1. Sr$_{2}$N (R-3m), uniaxial strain ∥ [0001]: +1.6%: PET-OMAD-S (machine-learned potential) lowest ω$_{opt}$(Γ) (< 0 if imaginary) 102.0 cm⁻¹
2. tetragonal HfO$_{2}$, +1.5% biaxial strain in (001), no Poisson relaxation: DFT (PBEsol) lowest ω$_{opt}$(Γ) (< 0 if imaginary) 22.70 cm⁻¹, direction-averaged optical dielectric constant 5.136; vs measured: unstrained HfO2 (phase not stated): electronic permittivity 4 (from refractive index squared)
3. Ta$_{2}$O$_{5}$ (Cmmm), +2% (100) biaxial strain: DFT (PBE) lowest ω$_{opt}$(Γ) (< 0 if imaginary) -207.5 cm⁻¹, direction-averaged optical dielectric constant 5.546, long-wavelength refractive index n$_{∞}$ averaged over polarisation directions 2.355; vs measured: unstrained Ta2O5 (phase not stated): electronic permittivity 4.8, refractive index 2.28 (at 400 nm)
4. NbNa$_{3}$Se$_{4}$ (I-43m): PET-OMat-S (machine-learned potential) lowest ω$_{opt}$(Γ) (< 0 if imaginary) 43.51 cm⁻¹
5. CaF$_{2}$ (Fm-3m): SevenNet-0+D3(BJ) (machine-learned potential) lowest ω$_{opt}$(Γ) (< 0 if imaginary) 215.0 cm⁻¹
6. GaS (R3m): PBE+D3(BJ) lowest ω$_{opt}$(Γ) (< 0 if imaginary) 69.57 cm⁻¹
7. hexagonal TiB$_{2}$, under an applied pressure of 16 GPa: DFT (r2SCAN) lowest ω$_{opt}$(Γ) (< 0 if imaginary) 560.3 cm⁻¹
8. AlCoMnNb (F-43m): WC lowest ω$_{opt}$(Γ) (< 0 if imaginary) 213.8 cm⁻¹